Computed values

Task: estimate the ωB97X-D3(BJ) result for the transition state of the gas-phase protolysis Ru(C2H5)Cp(CO)2 + CH3CH2OH → Ru(CH3CH2O)(C2H5)(CO)2 + CpH (reaction path with 2S+1 = 1).
Answer: imaginary frequency ν‡ (absolute value) 728 1/cm and total Hirshfeld charge of the reactant 1 fragment 0.11 e

Task: estimate the B3LYP-D4/C-PCM result for the first transition state for oxidising the Ge-Si bond of the cluster GeH(OH)2-SiH3 (modelling SiGe) with H2O2 in water (3 further explicit waters, etchant at 1 mol/L, multistep oxidation; at this point: Si-O forms and 2 H transfers).
Answer: imaginary frequency (absolute value) 271 1/cm

Q: What does ωB97X-D3(BJ) give for the transition state of the gas-phase protolysis MoOCl3 + N2H4 → MoO(NH2NH)Cl2 + HCl (doublet path)?
A: The imaginary frequency ν‡ (absolute value) is 227 1/cm, the Cl···H separation in the additional bonding contact between the reactants is 2.14 Å, the MBO(Cl–H) for the additional bond between reactants 1 and 2 is 0.18, the total Hirshfeld charge of the reactant 1 fragment is -0.36 e and the sum of atomic spin populations over the first reactant is 0.97.

Task: estimate the ωB97X-D3(BJ) result for the gas-phase TS for protolytic formation of SiH2IOC(CH3)(O) from SiH2I2 and CH3C(O)OH with release of HI (reaction path with 2S+1 = 1).
Answer: imaginary frequency ν‡ (absolute value) 85 1/cm and total Hirshfeld charge of the reactant 1 fragment -0.29 e

Q: What does ωB97X-D3(BJ) give for the transition state of the gas-phase silylation Ni(CH2CHCH2)Cp + SiHCl3 → Ni(SiCl3)Cp + CH3CHCH2 (triplet channel)?
A: The imaginary frequency ν‡ (absolute value) is 984 1/cm, the Ni···H separation in the additional bonding contact between the reactants is 1.60 Å, the MBO(Ni–H) for the additional bond between reactants 1 and 2 is 0.38, the total Hirshfeld charge of the reactant 1 fragment is 0.14 e and the sum of atomic spin populations over the first reactant is 1.95.

Task: estimate the B3LYP-D4/C-PCM result for the second transition state in the aqueous cleavage of the Sc-O bond of Sc(OH)F(H2O)-OSc(OH)2(H2O) (a cluster model of Sc2O3) by HF with H3O⁺ (3 further explicit waters, etchant at 1 mol/L, its parts already together, a path on which the metal first binds the new group; at this point: Sc-O breaks).
Answer: imaginary frequency (absolute value) 94 1/cm

Q: What does ωB97X-D3(BJ) give for the gas-phase TS for protolytic formation of Ir(CH3O)3F3 from Ir(CH3O)2F4 and CH3OH with release of HF (quartet path)?
A: The imaginary frequency ν‡ (absolute value) is 144 1/cm, the total Hirshfeld charge of the reactant 1 fragment is -0.29 e and the sum of atomic spin populations over the first reactant is 2.00.

Task: estimate the ωB97X-D3(BJ) result for the TS for gas-phase activation of H2 by CoH(PF3)3 via oxidative addition to form CoH3(PF3)3 (step 2 of 2 on the singlet surface).
Answer: imaginary frequency ν‡ (absolute value) 580 1/cm and total Hirshfeld charge of the reactant 1 fragment 0.02 e

Q: What does ωB97X-D3(BJ) give for the transition state of the gas-phase protolysis MoH2Cp2 + (CH3)3CNH2 → MoH((CH3)3CNH)Cp2 + H2 (reaction path with 2S+1 = 1)?
A: The imaginary frequency ν‡ (absolute value) is 519 1/cm and the total Hirshfeld charge of the reactant 1 fragment is -0.13 e.

Q: What does B3LYP-D4/C-PCM give for TS3, W-O scission of WO2(OH)-OWO2OH (WO3 cluster) by HF2⁻ + NH4⁺, aqueous (3 further explicit waters, etchant at 1 mol/L, its parts already together, a path on which the metal first binds the new group; at this point: W-O breaks) (remark: the vibrations don't confirm a saddle)?
A: The imaginary frequency (absolute value) is 24 1/cm.

Task: estimate the ωB97X-D3(BJ) result for the transition state of the gas-phase abstraction Cu(iPr-amd) + NH2 → Cu(CH3CH(CH2)NC(CH3)NCH(CH3)CH3) + NH3 (doublet path; iPr-amd: N,N'-diisopropylacetamidinate).
Answer: imaginary frequency ν‡ (absolute value) 2589 1/cm, Cu···N separation in the additional bonding contact between the reactants 1.90 Å, MBO(Cu–N) for the additional bond between reactants 1 and 2 0.63, total Hirshfeld charge of the reactant 1 fragment 0.04 e and sum of atomic spin populations over the first reactant 0.73

Q: What does ωB97X-D3(BJ) give for the transition state of the gas-phase ligand exchange Ti(CH3)2Cp2 + AlH3 → TiH(CH3)2Cp + AlH2Cp (singlet path, step 2 of 2)?
A: The imaginary frequency ν‡ (absolute value) is 169 1/cm, the Ti···Al separation in the additional bonding contact between the reactants is 2.93 Å, the MBO(Ti–Al) for the additional bond between reactants 1 and 2 is 0.31 and the total Hirshfeld charge of the reactant 1 fragment is 0.11 e.

Q: What does ωB97X-D3(BJ) give for the transition state of the gas-phase oxidative addition Mo(CH2CHCHCH2)2 + H2 → MoH2(CH2CHCHCH2)2 (triplet path, step 2 of 2)?
A: The imaginary frequency ν‡ (absolute value) is 721 1/cm, the total Hirshfeld charge of the reactant 1 fragment is 0.11 e and the sum of atomic spin populations over the first reactant is 1.96.

Task: estimate the ωB97X-D3(BJ) result for the transition state of the gas-phase oxidative addition Rh(EtCp) + CH4 → RhH(EtCp)(CH3) (singlet path, step 2 of 2).
Answer: imaginary frequency ν‡ (absolute value) 673 1/cm and total Hirshfeld charge of the reactant 1 fragment 0.08 e

Task: estimate the ωB97X-D3(BJ) result for the MoBr4 + Si2Cl6 → Mo(SiCl3)Br3 + SiBrCl3 silylation transition state in the gas phase (triplet channel).
Answer: imaginary frequency ν‡ (absolute value) 41 1/cm, Mo···Cl separation in the additional bonding contact between the reactants 2.56 Å, MBO(Mo–Cl) for the additional bond between reactants 1 and 2 0.49, Mo···Si separation in the additional bonding contact between the reactants 2.75 Å, MBO(Mo–Si) for the additional bond between reactants 1 and 2 0.50 and total Hirshfeld charge of the reactant 1 fragment -0.07 e

Task: estimate the ωB97X-D3(BJ) result for the transition state for gas-phase ligand exchange between MoO2(CH3)Br and Al(CH3)3 to give MoO2(CH3)2 and Al(CH3)2Br (reaction path with 2S+1 = 1).
Answer: imaginary frequency ν‡ (absolute value) 88 1/cm, O···Al separation in the additional bonding contact between the reactants 1.82 Å, MBO(O–Al) for the additional bond between reactants 1 and 2 0.76 and total Hirshfeld charge of the reactant 1 fragment -0.12 e

Task: estimate the B3LYP-D4/C-PCM result for the transition state in the aqueous cleavage of the Hf-N bond of Hf(OH)3-NH2 (a cluster model of the oxidised surface of a nitride of Hf) by water (3 further explicit waters, in pure water, hydrolysis; at this point: Hf-N breaks).
Answer: imaginary frequency (absolute value) 201 1/cm

Task: estimate the ωB97X-D3(BJ) result for the transition state of the gas-phase abstraction Ir(cod)Cp + H → Ir(cyclo[CH2CH2CHCHCH2CHCHCH])Cp + H2 (doublet path; cod: 1,5-cyclooctadiene).
Answer: imaginary frequency ν‡ (absolute value) 1325 1/cm, total Hirshfeld charge of the reactant 1 fragment 0.06 e and sum of atomic spin populations over the first reactant 0.54

Task: estimate the B3LYP-D4/C-PCM result for the second transition state for aqueous H2O2 (O-O bond retained) cleaving the Ga-O bond of the Ga2O3 model cluster GaF2(H2O)-OGa(OH)2(H2O) (3 further explicit waters, etchant at 1 mol/L, a path on which the metal first binds the new group; at this point: Ga-O breaks).
Answer: imaginary frequency (absolute value) 78 1/cm

Task: estimate the ωB97X-D3(BJ) result for the transition state for gas-phase ligand exchange between ScBr3 and SiCl(CH3)3 to give ScBr2Cl and SiBr(CH3)3 (reaction path with 2S+1 = 1).
Answer: imaginary frequency ν‡ (absolute value) 157 1/cm and total Hirshfeld charge of the reactant 1 fragment -0.19 e

Task: estimate the B3LYP-D4/C-PCM result for the first transition state in the aqueous cleavage of the Zn-O bond of Zn(OH)(H2O)2-OSn(OH)3 (a cluster model of an oxide of In, Ga, Zn or Sn, such as IGZO or ITO) by oxalic acid (3 further explicit waters, etchant at 1 mol/L, a path on which the metal first binds the new group; at this point: Zn-O forms).
Answer: imaginary frequency (absolute value) 66 1/cm, forming Zn–O bond distance 2.541 Å and angle between the forming bond and the leaving-group bond 84 deg

Task: estimate the ωB97X-D3(BJ) result for the saddle point on the gas-phase silylation path Ta(N(CH3)2)5 + SiH2Cl2 → Ta(N(CH3)2)4(SiHCl2) + HN(CH3)2 (step 1 of 2 on the singlet surface).
Answer: imaginary frequency ν‡ (absolute value) 1270 1/cm and total Hirshfeld charge of the reactant 1 fragment 0.33 e

Q: What does ωB97X-V give for the transition state of the gas-phase reaction CoCp(CO) + Si(OH)3(Si(OH)3) → Co(Si(OH)3)2Cp(CO) (triplet path, step 1 of 2; second reactant: a molecular model of an oxygen vacancy, which is an Si-Si bond; surface modeled: silica) (remark: another of the model's groups binds in the highest saddle, which may lie too low)?
A: The imaginary frequency ν‡ (absolute value) is 70 1/cm, the Co···O separation in the additional bonding contact between the reactants is 2.34 Å, the MBO(Co–O) for the additional bond between reactants 1 and 2 is 0.19, the total Hirshfeld charge of the reactant 1 fragment is -0.05 e and the sum of atomic spin populations over the first reactant is 1.88.

Q: What does ωB97X-D3(BJ) give for the transition state of the gas-phase protolysis Rh(Me-amd)(CO)2 + CH3SH → Rh(CH3S)(CO)2 + HMe-amd (singlet path; HMe-amd: N,N'-dimethylacetamidine, Me-amd: N,N'-dimethylacetamidinate)?
A: The imaginary frequency ν‡ (absolute value) is 49 1/cm and the total Hirshfeld charge of the reactant 1 fragment is -0.17 e.

Q: What does ωB97X-D3(BJ) give for the transition structure for forming Si(OCH2)(OCH3)3 and H2O from Si(OCH3)4 and OH by gas-phase abstraction (reaction path with 2S+1 = 2)?
A: The imaginary frequency ν‡ (absolute value) is 829 1/cm, the total Hirshfeld charge of the reactant 1 fragment is 0.14 e and the sum of atomic spin populations over the first reactant is 0.35.

Q: What does ωB97X-D3(BJ) give for the transition state of the gas-phase abstraction Rh(Me-amd)(CO)2 + CH3 → Rh(CH3NC(CH3)NCH2)(CO)2 + CH4 (doublet path; Me-amd: N,N'-dimethylacetamidinate)?
A: The imaginary frequency ν‡ (absolute value) is 1536 1/cm, the total Hirshfeld charge of the reactant 1 fragment is 0.04 e and the sum of atomic spin populations over the first reactant is 0.44.

Q: What does ωB97X-D3(BJ) give for the gas-phase TS for protolytic formation of BCl2CH3 from BCl(CH3)2 and HCl with release of CH4 (reaction path with 2S+1 = 1)?
A: The imaginary frequency ν‡ (absolute value) is 1046 1/cm, the B···H separation in the additional bonding contact between the reactants is 1.46 Å, the MBO(B–H) for the additional bond between reactants 1 and 2 is 0.18 and the total Hirshfeld charge of the reactant 1 fragment is 0.00 e.

Q: What does ωB97X-D3(BJ) give for the transition state of the gas-phase abstraction Ir(acac)3 + CH3 → Ir(CH3C(O)CHC(CH2)O)(acac)2 + CH4 (doublet path; acac: acetylacetonate)?
A: The imaginary frequency ν‡ (absolute value) is 1705 1/cm, the total Hirshfeld charge of the reactant 1 fragment is -0.01 e and the sum of atomic spin populations over the first reactant is 0.46.

Task: estimate the ωB97X-D3(BJ) result for the transition state of the gas-phase protolysis SiH2Cl2 + CH3SH → SiHCl2SCH3 + H2 (singlet path).
Answer: imaginary frequency ν‡ (absolute value) 1333 1/cm, Si···H separation in the additional bonding contact between the reactants 1.98 Å, MBO(Si–H) for the additional bond between reactants 1 and 2 0.13 and total Hirshfeld charge of the reactant 1 fragment -0.23 e

Task: estimate the ωB97X-D3(BJ) result for the transition state for gas-phase ligand exchange between Co(CH2CHCH2)(CO)3 and BCl3 to give CoCl(CO)3 and BCl2CH2CHCH2 (step 1 of 2 on the singlet surface).
Answer: imaginary frequency ν‡ (absolute value) 117 1/cm and total Hirshfeld charge of the reactant 1 fragment 0.53 e

Q: What does ωB97X-D3(BJ) give for the transition state of the gas-phase protolysis Mo(OH)2Cl2 + H2O → Mo(OH)3Cl + HCl (triplet path)?
A: The imaginary frequency ν‡ (absolute value) is 785 1/cm, the total Hirshfeld charge of the reactant 1 fragment is -0.02 e and the sum of atomic spin populations over the first reactant is 1.96.